Compound	Symmetry	Case	Method	Result	observed
ReBe$_{3}$ZnN$_{5}$	P2$_{1}$	-	r²SCAN+rVV10	mass density 5.98 g/cm3; cohesive energy (E$_{coh}$) 5.18 eV/atom	-
Hf5CuAu4	P4/n	-	GGA-PBE	mass density 15.09 g/cm3; cohesive energy (E$_{coh}$) 5.24 eV/atom; density of states at the Fermi energy 0.51 per eV per atom	-
BeTi$_{2}$O$_{10}$As$_{2}$	Fdd2	-	r²SCAN	mass density 3.80 g/cm3; cohesive energy (E$_{coh}$) 5.47 eV/atom	-
PdCuK$_{2}$Cl$_{5}$	P4/mmm	-	r²SCAN	mass density 3.18 g/cm3; cohesive energy (E$_{coh}$) 3.17 eV/atom	-
SnCo$_{3}$Ti$_{2}$	P$\bar{3}$m1	-	r²SCAN	mass density 7.88 g/cm3; decomposition energy (negative if stable) -2 meV atom⁻¹; cohesive energy (E$_{coh}$) 4.85 eV/atom; density of states at the Fermi energy 0.15 per eV per atom	-
EuMg	Pm-3m	-	GGA-PBE	mass density 4.55 g/cm3; decomposition energy (negative if stable) -16 meV atom⁻¹; cohesive energy (E$_{coh}$) 1.83 eV/atom; density of states at the Fermi energy 0.91 per eV per atom	-
Cs3NiO2(CO3)	P-1	-	r²SCAN+U	mass density 4.15 g/cm3; decomposition energy (negative if stable) 24 meV atom⁻¹	-
Ni7Zn2Te	P4/nmm	-	GGA-PBE	mass density 8.06 g/cm3; decomposition energy (negative if stable) -1 meV atom⁻¹; cohesive energy (E$_{coh}$) 3.94 eV/atom; density of states at the Fermi energy 1.09 per eV per atom	-
HfCu$_{2}$S$_{3}$	P31m	-	GGA-PBE	mass density 6.11 g/cm3; decomposition energy (negative if stable) -7 meV atom⁻¹; cohesive energy (E$_{coh}$) 4.64 eV/atom	-
RuTiSi	Ima2	-	r²SCAN	mass density 6.95 g/cm3; decomposition energy (negative if stable) -14 meV atom⁻¹; cohesive energy (E$_{coh}$) 6.14 eV/atom; density of states at the Fermi energy 0.31 per eV per atom	-
CrTiGe	I4/mmm	-	r²SCAN	mass density 6.27 g/cm3; cohesive energy (E$_{coh}$) 4.46 eV/atom; density of states at the Fermi energy 0.51 per eV per atom	-
SnCdO$_{3}$	Pnma	-	r²SCAN	mass density 7.65 g/cm3; decomposition energy (negative if stable) 9 meV atom⁻¹; cohesive energy (E$_{coh}$) 4.21 eV/atom	density 7.615 g/cm³ (perovskite type, X-ray cell volume)
GeO$_{2}$	I$\bar{4}$	-	r²SCAN	mass density 2.56 g/cm3; decomposition energy (negative if stable) 117 meV atom⁻¹; cohesive energy (E$_{coh}$) 4.89 eV/atom	GeO2 (amorphous): density 3600 kg/m³; GeO2 (tetragonal, P42/mnm): cohesive energy 4.9919 eV per atom (0 K)
Sn$_{2}$Ba	P$\bar{3}$m1	-	r²SCAN	mass density 5.77 g/cm3; decomposition energy (negative if stable) -51 meV atom⁻¹; cohesive energy (E$_{coh}$) 3.55 eV/atom; density of states at the Fermi energy 0.04 per eV per atom	-
YB$_{4}$	P4/mbm	-	GGA-PBE	mass density 4.33 g/cm3; decomposition energy (negative if stable) -112 meV atom⁻¹; cohesive energy (E$_{coh}$) 6.44 eV/atom; density of states at the Fermi energy 0.11 per eV per atom	density 4.26 g/cm³ (UB4 type, single crystal, grown in Al flux)
Na$_{2}$GeTeO$_{6}$	R$\bar{3}$	-	r²SCAN	mass density 5.45 g/cm3; cohesive energy (E$_{coh}$) 4.10 eV/atom	-
MoPt2Zn	P4/mmm	no spin	r²SCAN	mass density 15.61 g/cm3; cohesive energy (E$_{coh}$) 5.06 eV/atom; density of states at the Fermi energy 0.57 per eV per atom	-
SnNa$_{3}$RbO$_{3}$	R$\bar{3}$	-	r²SCAN	mass density 2.95 g/cm3; decomposition energy (negative if stable) 0 meV atom⁻¹; cohesive energy (E$_{coh}$) 3.48 eV/atom	-
SiS2	P21/c	-	rev-vdW-DF2	mass density 2.24 g/cm3; decomposition energy (negative if stable) -412 meV atom⁻¹	SiS2 (orthorhombic, Ibam): density 2.02 g/cm³
PtTeS	P6$_{3}$/mmc	-	r²SCAN+rVV10	mass density 7.73 g/cm3; decomposition energy (negative if stable) 141 meV atom⁻¹; cohesive energy (E$_{coh}$) 4.19 eV/atom	-
Mn$_{3}$KO$_{6}$	C2/m	-	r²SCAN	mass density 4.22 g/cm3; decomposition energy (negative if stable) 1 meV atom⁻¹; cohesive energy (E$_{coh}$) 4.84 eV/atom	-
LiH$_{4}$BO$_{4}$	I$\bar{4}$	-	r²SCAN	mass density 1.86 g/cm3; decomposition energy (negative if stable) 45 meV atom⁻¹; cohesive energy (E$_{coh}$) 4.44 eV/atom	LiH4BO4 (Pbca): density 1.79 g/cm³
Re$_{2}$ThC$_{3}$	Cmmm	-	r²SCAN	mass density 12.50 g/cm3; decomposition energy (negative if stable) 457 meV atom⁻¹; cohesive energy (E$_{coh}$) 7.11 eV/atom; density of states at the Fermi energy 0.41 per eV per atom	-
SiP$_{2}$O$_{7}$	P6$_{3}$/m	-	r²SCAN+rVV10	mass density 2.93 g/cm3; decomposition energy (negative if stable) 12 meV atom⁻¹; cohesive energy (E$_{coh}$) 5.73 eV/atom	SiP2O7 (AIII, monoclinic, P21/c): density 3.046 g/cm³ (single crystal, X-ray density, X-ray diffraction)